Simulation summary

## the reaction SiHN(C(CH3)(NCH3))(CH3)* → SiN(C(CH3)(NCH3))(CH3)* + H* on Si-terminated IrSi(011) (axes b < a < c)
RPBE//rev-vdW-DF2 results
activation energy from the adsorbed reactant: 0.50 eV

## the transition state of the gas-phase protolysis MoO2Br2 + N2H4 → MoO2(NH2NH)Br + HBr, singlet path, step 1 of 2
ωB97X-D3(BJ) results
H-Br bond distance (bond that forms during the reaction): 2.07 angstrom
Mayer bond order (MBO) of the H–Br bond created during the reaction: 0.29

## amorphous oxide of In and Ga in the atomic ratio 1:5, Ga atom (bonded to 5 O; to 6 O without the defect; 2.23 Å from the defect) at an O vacancy (charge +2; the missing O was bonded to 4 Ga; nearest metals Ga at 2.2 Å, Ga at 2.2 Å, Ga at 2.5 Å, Ga at 2.7 Å and Ga at 3.5 Å)
LAK on r²SCAN geometries results
remark: such values missed their lab check; a learned potential made the glass
gallium-71 quadrupolar coupling C_Q: 17.4 MHz

## interface model of orthorhombic HfO2(100) on a-Al2O3, model's 4 O atoms bonded to two Al and two Hf in the orthorhombic HfO2 in a stack
PBEsol on HSE06 geometries results
remark: atoms' shifts narrowly missed their lab check; one small model of the interface
mean initial-state O 1s binding-energy shift (relative to the mean line inside the orthorhombic HfO2): -0.04 eV
lowest initial-state O 1s binding-energy shift (relative to the mean line inside the orthorhombic HfO2): -0.16 eV
highest initial-state O 1s binding-energy shift (relative to the mean line inside the orthorhombic HfO2): 0.10 eV

## Si–C bond cleavage in the low-k organosilicate cluster model SiF3–CH3 by F⁻ with NH4⁺ in aqueous solution, extra explicit H2O: 3, etchant: 1 mol/L, preassociated, mechanism: associative
B3LYP-D4/C-PCM results
remark: this method missed its lab check
rise in G at 25 °C evaluated between the same two points as the ωB97M-V barrier: 144.5 kJ mol⁻¹

## gaseous Bi(OtBu)3⁻, doublet, anion of: tris(tert-butoxo)bismuth
ωB97X-D3(BJ) results
shortest Bi–O bond length (central atom to ligand): 2.118 angstrom
longest Bi(center)–O(ligand) distance: 2.258 angstrom
θ_min(O–Bi–O): 89 °
θ_max(O–Bi–O): 163 °

## MoO(OH)I2* + H* → MoOI2* + H2O* on Mo(110)
RPBE//rev-vdW-DF2 results
remark: this method puts whole depositions too far uphill
ΔE_rxn (species adsorbed separately): 0.89 eV

## β-Si3N4, Si vacancy complexed with a Ge dopant on a Si site, most stable geometry for each charge state
hybrid DFT (HSE06) results
remark: the supercell may bias an open shell's anisotropy; it may have changed its form; not checked against measurements
ε(-1/-2) − E_VBM at -2% biaxial (001) strain: 1.595 eV

## clean Co(0001) surface, reaction [C4H7O]* + HfCl4 → Cl* + [C4H7O]HfCl3* at a full inhibitor layer of butanal (bound by butanal → C4H7O* + ½ H2; 6.1 per nm²), 1.47 nm² supercell, gas pressure 10 Pa
transition-state theory on rev-vdW-DF2//r²SCAN+rVV10 results
remark: not checked against measurements; a higher saddle may lie on the way; from a constrained structure, not a true saddle; the product can fall back, so it assumes a further step that takes 1 s; the top may be a constrained point on the way into the layer; with estimated vibrations
base-10 logarithm of the per-site net rate in s⁻¹ at 150 °C, assuming no competing reactions: -38.0
base-10 logarithm of the per-site net rate in s⁻¹ at 250 °C, assuming no competing reactions: -33.4
base-10 logarithm of the per-site net rate in s⁻¹ at 350 °C, assuming no competing reactions: -30.2

## the reaction Ti(CH3CH(CH2)CH3)Br3* → TiBr3* + CH3CH(CH2)CH3* on Al-terminated γ-TiAl(110)
harmonic transition-state theory on rev-vdW-DF2 results
remark: this method missed its lab check on barriers
log10 k_fwd (s⁻¹) at 200 °C: 8.6
log10 k_fwd (s⁻¹) at 300 °C: 9.3
log10 k_fwd (s⁻¹) at 400 °C: 9.8
log10 of the site-normalized backward rate constant in s⁻¹ at unit coverages, 300 °C: 9.7

## monoclinic HfO2(010) between TiN(001) electrodes with 7.5 more O per nm², O atom (bonded to 1 Ti at 1.95 Å and 2 Hf at 2.13 to 2.17 Å; 1.6 Å from the defect's centre; 1.9 Å into the monoclinic HfO2(010) from the electrode's outer plane) at an O vacancy (2.1 Å into the monoclinic HfO2(010) from the electrode's outer plane) in a stack
r²SCAN ΔSCF results
remark: atoms' shifts narrowly missed their lab check; one small model of the interface; includes a wider rearrangement of the stack; the oxide's binding energies are probably too high
Fermi-level-referenced O 1s binding energy (calibrated with one measured line): 530.54 eV

## amorphous mixed oxide of indium, gallium and zinc in the atomic proportions 1:1:2, O atom (bonded to 1 Ga and 2 Zn; to 1 Ga and 3 Zn without the defect; 2.71 Å from the defect) at an O vacancy (charge +2; the missing O was bonded to 1 Ga and 2 Zn; nearest metals Zn at 1.9 Å, Zn at 2.1 Å, Ga at 2.6 Å, Ga at 3.1 Å and Zn at 3.2 Å)
DFT (r2SCAN) results
remark: such values missed their lab check; a learned potential made the glass
C_Q(¹⁷O): -2.97 MHz
EFG tensor asymmetry: 0.59

## free pair of neutral boron and sulfur atoms, pair potential normalized to the Coulomb repulsion of the bare nuclei, lowest electronic state obtained
scalar-relativistic r²SCAN results
remark: not checked against measurements
interatomic screening function at 0.3 Å separation: 0.229
interatomic screening function at 0.35 Å separation: 0.187
interatomic screening function at 0.4 Å separation: 0.152
interatomic screening function at 0.45 Å separation: 0.125
interatomic screening function at 0.5 Å separation: 0.103
interatomic screening function at 0.6 Å separation: 0.0739

## H⁻ + SiO dissociation channel of isolated Si(O)H⁻
ωB97M-V//ωB97X-D3(BJ) results
remark: not checked against measurements
0 K dissociation energy: 2.08 eV

## hcp Ti (31-43) twin boundary
DFT (r2SCAN) results
remark: this method missed its lab check; may depend on the cell's size
grain-boundary energy γ_GB: 0.69 J m-2
ΔV/A: 0.17 angstrom

## a-Al2O3 (7.2 OH/nm²), bis(cyclopentadienyl)dihydridomolybdenum adsorbed on a full inhibitor layer of acetic acid (bound by AcOH + OH* → C2H3O2* + H2O; 5.4 per nm²), in-plane cell area 1.11 nm²
optB88-vdW//r²SCAN+rVV10 results
remark: not checked against measurements; one patch of a glass that a learned potential made; the reference layer relaxed to a lower form; the slab has a lower form
non-dissociative adsorption energy (negative if bound): -0.79 eV